{"compound": "hydroxylated monoclinic HfO2(-111), with 2.3 terminal OH, 2.3 bridging OH and 2.3 H2O per nm²", "system": "one impact of a neutral 25 eV Ar atom, 0° incidence, line of flight 1.16 Å from H located 0.2 Å above the top and 1.18 Å from O located 0.3 Å under the top, surface temperature 0 K, at the frame of greatest force on the projectile", "method": "DFT-r2SCAN", "remark": "not checked against measurements; one trajectory, not a mean", "potential energy referenced to the undisturbed surface and a distant projectile [eV]": 16.50}